Computed values

We ran DFT (PBEsol) on the (10-10) surface of MoPd5 (P-62m) (16.5 Å film) and found that its vacuum work function is 4.88 eV.
When the monoclinic Al4Cu2Ti3(001) surface (C2/m) (slab thickness = 13.5 Å) is calculated with DFT-LDA, the vacuum work function is 4.37 eV.
When a (11-20) film of Sc2InS (about 9 Å thick (on the ordered crystal's own axes), with Se for the outermost S) is calculated with DFT (r2SCAN), the vacuum work function is 3.04 eV.
When the tetragonal ScY2Te2(101) surface (P4/mbm) (slab thickness = 12.4 Å) is calculated with DFT (PBEsol), the vacuum work function is 3.35 eV.
We ran DFT (r2SCAN) on the tetragonal Al3Nb5(101) surface (I4/mcm) (slab thickness = 4.5 Å) and found that its vacuum work function is 3.97 eV.
We ran DFT (r2SCAN) on the (010) surface of TaV4Ga3 (Immm) (10.3 Å film) and found that its vacuum work function is 4.96 eV.
We ran r2SCAN+SOC on the hexagonal SnPtCa(10-10) surface (P-62m) (slab thickness = 19.1 Å) and found that its vacuum work function is 3.08 eV.
When a sheet of tetragonal Hf2SiAsTe2 (P-4m2) (2 layers thick) is calculated with r2SCAN+D3(BJ), the vacuum work function is 4.50 eV.